Computed values

r2SCAN on HSE06 geometries predicts that Au on Si's site in 4H-SiC in P63mc (4H polytype, charge -2, spin 1/2, on the hexagonal site of Si, about Cs symmetry, nucleus: C with 4 Si at 1.87 to 1.90 Å, 4.76 Å from the atom with the most spin, mean of 2 alike) (remark: in a test radical the isotropic part was over 25% off the all-electron value) has an isotropic ¹³C hyperfine coupling a of 17.8 MHz and an axial ¹³C hyperfine coupling b (A∥ = a + 2b) of 5.44 MHz.
HSE06 hybrid DFT gives the Be_C–Va_C center in diamond (carbon) (charge +1, spin 1/2, about Cs symmetry, nucleus: C with 3 C at 1.50 to 1.51 Å, 4.1 Å from the atom with the most spin) (remark: may not be the lowest state of this charge) an isotropic ¹³C hyperfine coupling a of 67.7 MHz, an axial ¹³C hyperfine coupling b (A∥ = a + 2b) of 26.9 MHz, a net spin on the atom (in its Voronoi cell) of 0.245 electrons, a net s spin on the atom (in its PAW sphere) of 0.014 electrons and a net p spin on the atom (in its PAW sphere) of 0.147 electrons.